DFT results

V6AlGe in Pm-3 by r2SCAN → Ge 4p orbital occupancy per atom 3.3, occupied Ge 4p band centre relative to E_F -3.57 eV
Sr2PtCu3Ge4 in #115 by r2SCAN → Pt 5d orbital occupancy per atom 9.1, occupied Pt 5d band centre relative to E_F -3.69 eV, Cu 3d orbital occupancy per atom 9.7, occupied Cu 3d band centre relative to E_F -3.36 eV, Ge 4s orbital occupancy per atom 1.6, occupied Ge 4s band centre relative to E_F -8.61 eV
C21H16Cl2O in #2 by r2SCAN+rVV10 → C 2p orbital occupancy per atom 2.8, occupied C 2p band centre relative to the VBM -5.17 eV, H 1s orbital occupancy per atom 0.7, occupied H 1s band centre relative to the VBM -5.76 eV, O 2p orbital occupancy per atom 4.6, occupied O 2p band centre relative to the VBM -3.05 eV
Nb2MoGa2 in P4/mbm by r2SCAN → Nb 4d orbital occupancy per atom 4.3, occupied Nb 4d band centre relative to E_F -2.44 eV, Mo 4d orbital occupancy per atom 5.2, occupied Mo 4d band centre relative to E_F -2.13 eV, Ga 4s orbital occupancy per atom 1.0, occupied Ga 4s band centre relative to E_F -7.53 eV
La2GaSn2 in #12 by r2SCAN → La 5d orbital occupancy per atom 2.1, occupied La 5d band centre relative to E_F -1.93 eV, La 4f orbital occupancy per atom 0.1, occupied La 4f band centre relative to E_F -1.33 eV, Ga 4s orbital occupancy per atom 1.1, occupied Ga 4s band centre relative to E_F -6.57 eV
Cs2SrPbF6 in #225 by r2SCAN → F 2p orbital occupancy per atom 5.7, occupied F 2p band centre relative to the VBM -2.59 eV
Mg14AlSi in #187 by r2SCAN → Al 3p orbital occupancy per atom 3.5, occupied Al 3p band centre relative to E_F -2.69 eV, Si 3p orbital occupancy per atom 4.0, occupied Si 3p band centre relative to E_F -2.77 eV
PdRh3Te8 in C2/m by r2SCAN+rVV10 → Pd 4d orbital occupancy per atom 9.1, occupied Pd 4d band centre relative to E_F -3.73 eV, Rh 4d orbital occupancy per atom 8.4, occupied Rh 4d band centre relative to E_F -2.61 eV, Te 5s orbital occupancy per atom 1.8, occupied Te 5s band centre relative to E_F -11.50 eV
C15H6F4Hg2N2O in P21 by r2SCAN+rVV10 → N 2p orbital occupancy per atom 3.6, occupied N 2p band centre relative to the VBM -3.14 eV, H 1s orbital occupancy per atom 0.7, occupied H 1s band centre relative to the VBM -5.39 eV, F 2p orbital occupancy per atom 5.2, occupied F 2p band centre relative to the VBM -5.95 eV
RuRhPdPt in #99 by r2SCAN → Ru 4d orbital occupancy per atom 7.1, occupied Ru 4d band centre relative to E_F -3.30 eV, Rh 4d orbital occupancy per atom 8.1, occupied Rh 4d band centre relative to E_F -3.11 eV, Pd 4d orbital occupancy per atom 9.2, occupied Pd 4d band centre relative to E_F -2.91 eV
Ca2YInO in #123 by r2SCAN → O 2p orbital occupancy per atom 5.2, occupied O 2p band centre relative to E_F -5.65 eV
RaGd2PtO5 in #127 by r2SCAN → O 2p orbital occupancy per atom 5.0, occupied O 2p band centre relative to the VBM -2.90 eV